DFT results

r2SCAN gives ScMgNiRu (F4̄3m) a wavelength of the dip in reflectivity of 430 nm and a minimum reflectance of the dip of 41 %.